First-principles data

r²SCAN gives In2TeSe4 (space group I4/m) (temperature: 300, doping: 20) a complexity factor Nv*K* at an electron doping level of 10²⁰ cm⁻³ and T = 300 K of 3.3, a ratio of the maximum n-type power factor along the best axis to the worst-axis power factor at the same carrier concentration and 300 K of 1.0, a complexity factor (p-type, 10²⁰ carriers/cm³, 300 K) of 8.7 and a p-type power factor anisotropy at 300 K (best-axis peak over worst-axis value at the same doping) of 2.1.